Simulation summary

compound, space group, system, functional, strain enthalpy (at 15% tensile strain) [meV/atom], strain enthalpy (at 17.5% tensile strain) [meV/atom], strain enthalpy (at 20% tensile strain) [meV/atom], strain enthalpy (at 22.5% tensile strain) [meV/atom], strain enthalpy (at 25% tensile strain) [meV/atom], strain enthalpy (at 27.5% tensile strain) [meV/atom]
WC, P-6m2, "WC prototype, tensile loading in the [2-1-10] direction at fixed hydrostatic pressure P = 8 GPa, other stresses relaxed, stress and strain referenced to equilibrium at P", r²SCAN, 340.4, 437.0, 538.2, 641.2, 743.3, 841.9